First-principles data

transition-state theory on rev-vdW-DF2//r²SCAN+rVV10 (no better than guessing on published processes) gives the initial uptake of tricarbonyl(cycloheptatriene)molybdenum after the inhibitor butylphosphonic acid (100 Pa; a layer with a one-molecule gap in each cell wherever it stays) on clean Mo(110) compared with amorphous SiO2 with an OH density of 4.1 nm⁻² (p_precursor = 10 Pa) (remark: this method missed its lab check on sticking probabilities; first steps on ideal surfaces, not a film's selectivity; one patch of a glass that a learned potential made; the slab has a lower form; this approach missed its lab check on selectivity; uptake on Mo(110) may be too low; uptake on SiO2 may be too high) a decadic logarithm of the uptake rate ratio r(Mo(110))/r(SiO2) at 150 °C of -48.2 and a decadic logarithm of the uptake rate ratio r(Mo(110))/r(SiO2) at 250 °C of -39.7.